Simulation summary

interstitial H in amorphous InGaZnO4 of low density (5.53 g/cm³), 168-atom sample no. 6, Fermi level at the conduction band minimum, against ½H2 by DFT-r2SCAN (remark: a learned potential made the glass; the activation energy is too high, to judge by measurements) => E_f + E_m (lowest formation energy, long-range migration barrier), q = +1 0.33 eV